DFT results

amorphous Si62Al38 oxynitride with 15% N
functional: r2SCAN
remark: a learned potential made the glass
static dielectric constant: 6.17

Zr₁₇.₉La₁₄.₃Hf₃.₆O₆₄.₃ glass
functional: r2SCAN with HSE06's shift
remark: a learned potential made the glass
theoretical Tauc gap: 5.21 eV
refractive index at 633 nm: 2.117

amorphous As45S50Se5
functional: r2SCAN with HSE06's shift
remark: a learned potential made the glass
refractive index at 1550 nm: 2.565

Zn₁₈.₈Ge₇.₁W₆Hf₅.₆O₆₂.₄ glass
functional: r2SCAN
remark: a learned potential made the glass
static dielectric constant: 13.1

Zn₃₆.₅In₈Si₂.₃O₅₃.₂ glass
functional: r2SCAN with HSE06's shift
remark: a learned potential made the glass
refractive index at 633 nm: 2.058

amorphous Si66Al34 oxynitride with 35% N
functional: r2SCAN with HSE06's shift
remark: a learned potential made the glass
theoretical Tauc gap: 5.42 eV
refractive index at 633 nm: 1.728

Si₀.₅₇₈C₀.₁₂₂N₀.₃:H glass (10 at.% H, 2.604 g/cc)
functional: r2SCAN+rVV10
remark: a learned potential made the glass
Young's modulus: 181 GPa
mean bond length: 1.938 Å
formation energy: -0.369 eV/atom
pressure: -2.6 GPa

amorphous As27Ge18Si15Te32.8Se7.2
functional: HSE06
remark: a learned potential made the glass
theoretical gap without tail states: 1.57 eV